With HSE, we obtain for a (11-20)-oriented surface of C1 Si1 Sn1 (P3m1) (7.3 Å thick film) (remark: doubtful: the step to a band edge, which was taken from another method's bands, may not hold here) a theoretical band gap of 0.70 eV.
Calculations on a (001)-oriented surface of Bi2 Ga1 In1 (P-4m2) (4.8 Å thick film) with PBE+D3(BJ) yield a theoretical band gap of 0.00 eV.
Calculations on the (100) surface of Pb3SSeTe (I4mm) (4.4 Å film) with GGA-PBEsol yield a theoretical band gap of 1.32 eV.
With r²SCAN, we obtain for Ca10 Cd1 O12 Zn1 (C2/m) a theoretical band gap of 3.78 eV.
Calculations on Co1 Ni2 Pt1 Si4 (Pm) with GGA-PBEsol yield a theoretical band gap of 0.00 eV.
With RPBE, we obtain for a (100)-oriented surface of Ge3 Pb1 Si2 Sn6 (C2) (13.3 Å thick film) a theoretical band gap of 0.00 eV.
With optB88-vdW, we obtain for Ni3RuSi8 (Pm-3m) a theoretical band gap of 0.00 eV.
With GGA-PBE, we obtain for a (010)-oriented surface of Cr1 Fe1 Te2 (Imm2) (5.7 Å thick film) a theoretical band gap of 0.00 eV.
Calculations on the (10-10) surface of HfSi (P63/mmc) (15.9 Å film) with MS2 yield a theoretical band gap of 0.00 eV.
Calculations on a (11-20)-oriented surface of LiNbO3-type ZnGeO$_{3}$ (10.2 Å thick film) with HSE06@PBE yield a theoretical band gap of 2.66 eV.
With HSE06@PBE, we obtain for TlSbTe2 (R-3m) a theoretical band gap of 0.40 eV.
With HSE03, we obtain for Ba2 O9 Pb1 Ti3 (P3m1) a theoretical band gap of 3.61 eV.